BaSbAs2 in C2/m
functional: PBEsol
energy of formation: -0.6 eV/atom

MgSnO2 in Ama2
functional: SevenNet-l3i5 (machine-learned potential)
energy of formation: -1.8 eV/atom

Ag2HfCl6 in P-31m, 2D slab, 1-layer-thick film
functional: optB88-vdW
remark: doubtful: it includes the strain energy of another functional's geometry
energy of formation: -1.4 eV/atom

W3ZrS6Te2 in Imm2
functional: HSE06+D3(BJ)
remark: doubtful: it includes the strain energy of another functional's geometry
energy of formation: -0.9 eV/atom

TiTa2Ge3Si3 in C2
functional: PBEsol
energy of formation: -0.5 eV/atom

Ti5ZnGa2 in I4/mmm
functional: r2SCAN
energy of formation: -0.3 eV/atom

Rb2TeO2F4 in I4/m
functional: HSE06
energy of formation: -2.1 eV/atom

Ag2IrBr6 in R-3
functional: SevenNet-0 (machine-learned potential)
remark: doubtful: it includes the strain energy of another functional's geometry
energy of formation: -0.4 eV/atom

Cr4Fe5 in I4/mmm
functional: OFR2
remark: doubtful: it includes the strain energy of another functional's geometry
energy of formation: 0.1 eV/atom

SrIrZn2 in P63/mmc
functional: r2SCAN
energy of formation: -0.3 eV/atom

TaMo10 in C2/m
functional: optPBE-vdW
remark: doubtful: it includes the strain energy of another functional's geometry
energy of formation: 0.0 eV/atom

Rb2SnBr2Cl4 in I4/mmm
functional: PBEsol
energy of formation: -1.5 eV/atom